[r²SCAN with half a core hole] low-density a-InGaZnO₄ model with ρ = 5.53 g·cm⁻³, O atom (of a hydroxyl; neighbours Ga at 1.92 Å (which has 4 O), Zn at 1.96 Å (4 O), Zn at 2.39 Å (5 O); H at 0.974 Å; 0.97 Å from the defect) at interstitial H (charge +1; as a hydroxyl; nearest metals Zn at 2.3 Å, Ga at 2.4 Å, Zn at 2.8 Å, Zn at 2.9 Å and Zn at 3.1 Å), convolved with a 1 eV broadening function, energies calibrated on the observed peak of ZnO (remark: not checked against measurements; a learned potential made the glass): peak cross-section of the O K-edge absorption (1st of 2 peaks) = 1.19 Mb, peak cross-section of the O K-edge absorption (2nd of 2 peaks) = 1.33 Mb